a-InGaZnO (In:Ga:Zn = 3:2:1), 12 non-hydroxyl O atoms (those within 4 Å of the defect) at interstitial H (charge -1; as a hydroxyl; nearest metals Ga at 2.5 Å, In at 2.7 Å, In at 2.9 Å, In at 2.9 Å and In at 3.0 Å) / r²SCAN (remark: not checked against measurements; a learned potential made the glass; it may ionize in a larger cell; metals trap two of the electrons, and in HSE06 such forms are almost never as stable as charge +1; includes a lasting rearrangement of the glass; without the cell's charged background, about 0.2 eV higher per unit of positive charge) / mean initial-state O 1s binding-energy shift (relative to the same atoms without the defect) -0.10 eV
m-hafnium oxide, Lu_Hf-Sc_Hf associate, charge -1, spin 1/2, about C1 symmetry, nucleus: O with 2 Hf at 2.00 to 2.09 Å and 1 Lu at 2.14 Å, 2.88 Å from the atom with the most spin / HSE06 (remark: this charge is never the stable one) / principal ¹⁷O hyperfine value (smallest in size) -0.34 MHz / principal ¹⁷O hyperfine value (middle in size) -0.46 MHz / principal ¹⁷O hyperfine value (largest in size) -11.4 MHz / core-polarization part of the isotropic ¹⁷O hyperfine coupling 2.88 MHz